We ran rev-vdW-DF2 on SiCl₄/Nb(110), clean surface (coverage 0.81 per nm², intact) (remark: at best metastable, as a reacted form is lower in r2SCAN+rVV10) and found that its minimum Cl-Nb distance between adsorbate Cl and surface Nb is 2.88 Å.